Formula	Space group	Theory	G [GPa]	Young's modulus [GPa]
Cu₂Si	Fm3̄m	r2SCAN	39	106
Cs₂LiScCl₆	Fm3̄m	r2SCAN+rVV10	16	40